Calculated properties

We ran optB88-vdW//r²SCAN+rVV10 on tetrakis(dimethylamido)zirconium adsorbed on a full inhibitor layer of acetic acid (bound by AcOH → C2H3O2* + ½ H2; 5.6 per nm²) on pristine TiN(100) (1.78 nm² supercell) (remark: not checked against measurements; its electronic state is in doubt) and found that its adsorption energy for molecular (undissociated) adsorption, negative if favorable is -0.68 eV.

When bis(ethylcyclopentadienyl)ruthenium adsorbed on a full inhibitor layer of acetylacetone (enol) (bound by Hacac + NH2* → C5H7O2* + NH3; 3.4 per nm²), less one molecule per cell, on amorphous Si3N4 with 4.3 NH2 and 4.3 NH per nm² (1.16 nm² cell) is calculated with r²SCAN+rVV10 (remark: not checked against measurements; one patch of a glass that a learned potential made; the slab has a lower form), the adsorption energy for molecular (undissociated) adsorption, negative if favorable is -0.85 eV.

When Mo(CO)6 adsorbed on a full inhibitor layer of methanethiol (bound by MeSH → CH3S* + ½ H2; 7.8 per nm²), less one molecule per cell, on bare Mo(110) slab (1.54 nm² supercell) is calculated with r²SCAN+rVV10 (remark: not checked against measurements), the adsorption energy for molecular (undissociated) adsorption, negative if favorable is -0.49 eV.

We ran optB88-vdW//r²SCAN+rVV10 on HfCl4 adsorbed on a full inhibitor layer of butanethiol (bound by BuSH + OH* → C4H9S* + H2O; 5.6 per nm²) on Cu$_2$O(100) with 5.6 bridging OH/nm² (model of native copper oxide) (1.43 nm² supercell) (remark: not checked against measurements) and found that its adsorption energy for molecular (undissociated) adsorption, negative if favorable is -0.44 eV.

When Hf(NO3)4 adsorbed on a full inhibitor layer of acetylacetone (enol) (bound by Hacac → C5H7O2* + ½ H2; 2.7 per nm²) on bare W(110) (1.48 nm² cell) is calculated with rev-vdW-DF2//r²SCAN+rVV10 (remark: not checked against measurements), the adsorption energy for molecular (undissociated) adsorption, negative if favorable is -0.73 eV.

When hexamethyldisilazane adsorbed on methylated amorphous SiO2 (a model of SiOCH), with 2.8 Si-CH3 and 1.4 OH per nm² (1.45 nm² cell) is calculated with ωB97M-V//r²SCAN+rVV10 (remark: not checked against measurements; one patch of a glass that a learned potential made; the slab may have a lower form), the adsorption energy for molecular (undissociated) adsorption, negative if favorable is -1.00 eV.

When MoCl5 adsorbed on a full inhibitor layer of trichloro(propyl)silane (bound by Si(nPr)Cl3 + H* → SiC3H7Cl2* + HCl; 2.7 per nm²), less one molecule per cell, on a-Al$_2$O$_3$ (7.2 OH/nm²) (1.11 nm² supercell) is calculated with rev-vdW-DF2//r²SCAN+rVV10 (remark: not checked against measurements; one patch of a glass that a learned potential made; the slab has a lower form), the adsorption energy for molecular (undissociated) adsorption, negative if favorable is -1.16 eV.

When methoxo(methyl)bis(methylcyclopentadienyl)hafnium adsorbed on a full inhibitor layer of pyridine (bound by pyridine → pyridine*; 2.5 per nm²), less one molecule per cell, on bare Ru(0001) slab (1.57 nm² supercell) is calculated with optB88-vdW//r²SCAN+rVV10 (remark: not checked against measurements), the adsorption energy for molecular (undissociated) adsorption, negative if favorable is -1.23 eV.

When tricarbonyl(trimethylenemethane)ruthenium adsorbed on a full inhibitor layer of trichloro(propyl)silane (bound by Si(nPr)Cl3 → SiC3H7Cl2* + Cl*; 2.0 per nm²), less one molecule per cell, on bare Cu(111) slab (1.48 nm² supercell) is calculated with rev-vdW-DF2//r²SCAN+rVV10 (remark: not checked against measurements), the adsorption energy for molecular (undissociated) adsorption, negative if favorable is -0.57 eV.

When MoO2Cl2 adsorbed on a full inhibitor layer of (dimethylamino)trimethylsilane (bound by SiMe3(NMe2) + H* → SiC3H9* + C2H7N; 2.7 per nm²), less one molecule per cell, on model native oxide of Mo: a-MoO$_3$, 4.1 OH nm⁻² (1.46 nm² supercell) is calculated with r²SCAN+rVV10 (remark: not checked against measurements; one patch of a glass that a learned potential made), the adsorption energy for molecular (undissociated) adsorption, negative if favorable is -0.97 eV.

We ran optB88-vdW//r²SCAN+rVV10 on (2,4-dimethylpentadienyl)(ethylcyclopentadienyl)ruthenium adsorbed on a-Ta$_2$O$_5$ (4.7 OH/nm²) (1.27 nm² supercell) (remark: not checked against measurements; one patch of a glass that a learned potential made; the slab has a lower form) and found that its adsorption energy for molecular (undissociated) adsorption, negative if favorable is -1.60 eV.

We ran ωB97M-V//r²SCAN+rVV10 on H2 adsorbed on hydroxylated monoclinic ZrO2(-111), with 4.5 bridging OH per nm², carrying the product of Mo(CO)6 → Mo(CO)5* + CO (1.33 nm² supercell) (remark: not checked against measurements) and found that its adsorption energy for molecular (undissociated) adsorption, negative if favorable is -0.23 eV.

We ran r²SCAN+rVV10 on MoOF4 adsorbed on a-HfO$_2$ (6.7 OH/nm²) (1.19 nm² supercell) (remark: not checked against measurements; includes a rearrangement of the surface; one patch of a glass that a learned potential made; the adsorbed molecule has a nearly broken bond) and found that its adsorption energy for molecular (undissociated) adsorption, negative if favorable is -2.36 eV.